DFT results

amorphous InGaZnO4, O atom (bonded to 2 In and 2 Ga; 3.81 Å from the defect) at interstitial H (charge -1; as a hydroxyl; nearest metals In at 2.6 Å, Zn at 2.6 Å, Ga at 2.7 Å, Ga at 2.8 Å and In at 3.0 Å) by r2SCAN meta-GGA (remark: such values missed their lab check; a learned potential made the glass; metals trap two of the electrons, and in HSE06 such forms are almost never as stable as charge +1; includes a lasting rearrangement of the glass) => quadrupole coupling C_Q of ¹⁷O 2.15 MHz, field-gradient asymmetry η 0.74